Simulation summary

Formula; Theory; Remark; Segregation energy from the same defect in bulk TaN (negative if bound) [eV]
diffusion of the interstitial Cu along the (10-12) twin boundary in WC-type TaN; DFT (PBEsol); not checked against measurements; -5.06